Formula  Case  Method  Remark  Quadrupole coupling C_Q of ¹⁷O [MHz]  Field-gradient asymmetry η
amorphous phase of InGaZnO4 (270 K/ps quench)  O atom (bonded to 3 In and 1 Ga at 1.90 to 2.36 Å), sample 3, generated by quenching, no defect introduced  r2SCAN  such values missed their lab check; a learned potential made the glass  -2.86  0.29